Calculated properties

HSE06+D3 gives SiCl3 (#148) a lowest ω_opt(Γ) (< 0 if imaginary) of 26.11 cm^-1.
PBEsol predicts that NaLi2Bi (#71) has an E_form of -0.52 eV per atom.